compound & space group & system & method & remark & result \\
\hline
Ga$_4$N$_3$P & P3m1, no. 156 & - & r²SCAN+rVV10 & doubtful & density of states N(E) averaged over approximately E$_F$ ± 0.4 eV 0.277 states/eV per atom \\
Pb3SnTi2O9 & Cmmm & - & AM05 & - & calculated energy gap 2.33 eV \\
Sc2Te3 & - & sheet, +1% uniaxial strain along a shortest lattice vector & HSE06 hybrid DFT & - & calculated lowest direct bandgap 1.959 eV \\
Zn2HfSnO6 & R3 & - & r2SCAN meta-GGA & - & calculated energy gap 3.11 eV \\